hydroxylated α-cristobalite SiO2(101) (single silanols, 4.9 OH/nm²), band of the Si-O stretch of O bonded to Mg and Si (the higher in wavenumber of 2 such; one mode per cell) at the reacting site before the step Mg-O-H* + Hf(NMe2)4 → Mg-O-Hf(NMe2)3* + HNMe2 (earlier: MgCp2 binds at O-H and loses Cp as CpH, then H2O replaces the grafted group's Cp with OH, releasing CpH), 1.6 nm² surface cell by DFT-PBEsol (remark: such values missed their lab check in r2SCAN+rVV10; other bonds also changed, which the equation doesn't show) -> vibrational frequency in the harmonic approximation 1086 cm⁻¹